Computed values

- clean α-Al$_2$O$_3$(0001) slab, surface Al atom (bonded to 3 O, and to Cl of the adsorbate; 0.5 Å above the adsorbate-free surface's top heavy atom) beside reacted Cl2 (split into Cl (on O) and Cl (on Al)), coverage 0.73 per nm²: HSE06 ΔSCF on r²SCAN+rVV10 geometries (remark: its lab check passed, but had no case like this; other products may be lower) Al 2p3/2 chemical shift referenced to the substrate's own Al 2p3/2 line -0.87 eV